First-principles data

crystal; space group; system; method; remark; result
PdPtSe2Te2; #14; (0 1 0) surface plane, film thickness 6.5 Å; r2SCAN meta-GGA; -; specific surface energy 0.25 J m-2
CaLaCuTe3; P21/m; (010) surface, 4.3 Å film; r2SCAN meta-GGA; -; specific surface energy 0.43 J m-2
NbS4Se4Sn2Ta; #2; -; rVV10; -; "electronic density of states near the Fermi level (within about 0.4 eV) 0.377 states/eV per atom; GH 21.09 GPa; E_VRH 53.08 GPa; maximum zone-centre phonon frequency ω_max of the modelled cell 306.9 1/cm; Poisson's ratio from the Hill-averaged bulk and shear moduli 0.258"
AsGaIn4P4; #44; (1 0 0) surface plane, film thickness 4.1 Å; HSE06 hybrid DFT; -; conduction band minimum below the vacuum level 3.63 eV
CLa6N2; #2; -; DFT-LDA; -; electronic density of states near the Fermi level (within about 0.2 eV) 0.782 states/eV per atom
Cd4SeTe4Zn; #119; cadmium-site gallium (next to 4 Te), 1 out of 20; DFT-LDA; doubtful: it includes the strain energy of another functional's geometry; substitution energy E_sub 0.78 eV
Ni2Si2Zr; #139; nickel-site palladium, 1 out of 10; r2SCAN meta-GGA; -; electronic density of states near the Fermi level (within about 0.4 eV) 0.573 states/eV per atom
V2MoO6; P42/mnm; (100) surface, 9.3 Å film; r2SCAN meta-GGA; -; "average nearest-neighbour interatomic distance 1.852 Å; z_max − z_min of the slab's atomic positions 9.137 Å; shortest interatomic distance 1.784 Å"
Ca4NSn2; #141; -; r2SCAN meta-GGA; -; "lattice constant a 4.873 Å; unit-cell edge length c 28.96 Å; mass per unit volume 3.978 g/cc; average nearest-neighbour interatomic distance 2.665 Å; shortest interatomic distance 2.371 Å"
MoSe2Te6W3; #187; neutral antisite tellurium on the selenium sublattice, 36-atom simulation cell; HISS+SOC; -; "computed largest gap near EF 0.509 eV; computed E_LUMO − E_HOMO 0.509 eV"
ZrTaC2; P3m1; Sc substituting for Ta (site 2 of 3), 1 in 9; r2SCAN+SOC; -; electronic density of states near the Fermi level (within about 0.4 eV) 0.242 states/eV per atom
ScTaO4; P2/m; -; rVV10; -; "lowest q = 0 optical phonon frequency ν_opt (minus sign if imaginary) 55.43 1/cm; absorption edge at α = 10 μm⁻¹ 4.031 eV; reflectivity at 589 nm 16.33 %; n(589 nm) 2.356; optical constant k at λ = 589 nm 0.000; n(193 nm) 2.119"
MoSi8W3; #123; neutral tungsten vacancy defect (site 1 of 2), 48-atom simulation cell, with respect to the elemental phases; rev-vdW-DF2; doubtful: it includes the strain energy of another functional's geometry; E_form 3.27 eV
AlAs8In7; #160; neutral arsenic vacancy defect (site 8 of 8), 48-atom simulation cell; HSE06 hybrid DFT; doubtful: a hybrid seldom loses a moment, so this one has probably kept a false state from its start; "computed largest gap near EF 0.371 eV; computed E_LUMO − E_HOMO 0.000 eV; total spin magnetic moment of the cell 0.000 μ_B; maximum local spin moment 0.001 μ_B"
AgMgZr; -; (110)-cut slab, ca. 12 Å thick, in the ordered crystal's own setting, outermost Ag sites occupied by Cu; r2SCAN meta-GGA; -; "electronic density of states near the Fermi level (within about 0.2 eV) 0.538 states/eV per atom; spin polarization around the Fermi energy -9.57 %; maximum local spin moment 0.497 μ_B"
Li2Na2S7SeV4; #8; -; HSE06 hybrid DFT; -; "mass per unit volume 3.833 g/cc; average nearest-neighbour interatomic distance 2.434 Å; lattice constant a 27.34 Å; cell parameter along the b axis 3.256 Å; unit-cell edge length c 5.639 Å; β angle of the conventional unit cell 101.8 °"
Mg4PtSi2; R-3m; (11-20) surface, 11.0 Å film; r2SCAN+SOC; -; work function φ 3.97 eV
As2GaIn; #166; gallium-site silicon, 1 out of 7; PET-OMat-S (machine-learned potential); -; substitution energy E_sub 0.24 eV
CsI2Li; #129; -; rev-vdW-DF2; -; E_f -1.68 eV atom⁻¹
HgSe2Zn; #8; -; Stillinger-Weber (force field); without LO-TO splitting; highest Γ-point phonon frequency 318 1/cm
B4Ir4RhY2; #69; neutral antisite rhodium on the iridium sublattice (site 1 of 2), 33-atom simulation cell, with respect to the elemental phases; MS-B86bl; doubtful: it includes the strain energy of another functional's geometry; E_form -0.18 eV
Ag2MgS3SiTe; #8; -; r2SCAN+D4; doubtful: it includes the strain energy of another functional's geometry; mixing enthalpy with respect to I-42m MgAg2SiTe4 and I-42m MgAg2SiS4 19.81 meV/atom
Mg4SSe3; #31; sulfur-site phosphorus, 1 out of 4; DFT-LDA; -; "total spin magnetic moment of the cell 0.999 μ_B; maximum local spin moment 0.267 μ_B"
La2OS2; #36; (0 1 0) surface plane, film thickness 22.9 Å; HSE06 hybrid DFT; -; "average nearest-neighbour interatomic distance 2.570 Å; z_max − z_min of the slab's atomic positions 21.50 Å; shortest interatomic distance 2.229 Å"